{"compound": "clean RuAl(110) surface", "system": "surface Ru atom (bonded to 6 Al and 4 Ru, and to Cl of the adsorbate; 0.1 Å above the adsorbate-free surface's top heavy atom; one of 2 alike) beside intact adsorbed SiMeCl3, coverage 1.00 × 10¹⁴ cm⁻²", "method": "r2SCAN+rVV10", "remark": "at best metastable, as a reacted form is lower", "distance from Ru to its nearest bonded Al neighbour [Å]": 2.58, "longest Ru–Al bond length [Å]": 2.62, "Ru-Ru bond length (min) [Å]": 2.97, "longest Ru–Ru bond [Å]": 3.04, "Ru–Cl bond length to the adsorbate [Å]": 2.61}